Simulation summary

## a-In-Ga-O (cation ratio In:Ga = 1:2), O atom (bonded to 1 In and 2 Ga; 3.63 Å from the defect) at interstitial H (charge +1; as a hydroxyl; nearest metals Ga at 2.3 Å, Ga at 2.4 Å, In at 2.5 Å, Ga at 3.0 Å and In at 3.0 Å)
r2SCAN results
remark: such values missed their lab check; a learned potential made the glass
NQCC C_Q for ¹⁷O: 4.68 MHz
η (EFG): 0.53

## amorphous Ga2O3, O atom (neighbours Ga at 1.85 Å (which has 4 O), Ga at 1.91 Å (3 O), Ga at 1.92 Å (4 O); 2.61 Å from the defect) at interstitial H (charge -1; as H on metal; nearest metals Ga at 1.5 Å, Ga at 2.2 Å, Ga at 2.7 Å, Ga at 2.8 Å and Ga at 2.9 Å)
HSE06 on r2SCAN geometries results
remark: such values missed their lab check; a learned potential made the glass; usually not the lowest form at this charge
NQCC C_Q for ¹⁷O: 6.00 MHz
η (EFG): 0.66

## a-In-Ga-O (cation ratio In:Ga = 1:1), O atom (bonded to 3 In and 1 Ga; 2.71 Å from the defect) at an O vacancy holding one H (charge -1; as H on metal; the missing O was bonded to 1 In and 3 Ga; nearest metals In at 1.5 Å, Ga at 1.7 Å, Ga at 2.1 Å, Ga at 2.7 Å and Ga at 3.0 Å)
r2SCAN results
remark: such values missed their lab check; a learned potential made the glass; metals trap two of the electrons, and in HSE06 such forms are almost never as stable as charge +1; includes a lasting rearrangement of the glass
NQCC C_Q for ¹⁷O: -1.37 MHz
η (EFG): 0.39

## a-Ga-Zn-O (cation ratio Ga:Zn = 5:1), O atom (bonded to 2 Ga and 1 Zn; 3.25 Å from the defect) at interstitial H (charge -1; as a hydroxyl; nearest metals Ga at 2.3 Å, Ga at 2.5 Å, Ga at 2.6 Å, Zn at 2.7 Å and Ga at 2.9 Å)
LAK on r2SCAN geometries results
remark: such values missed their lab check; a learned potential made the glass; metals trap two of the electrons; the sign means little, as η is near 1
NQCC C_Q for ¹⁷O: 3.97 MHz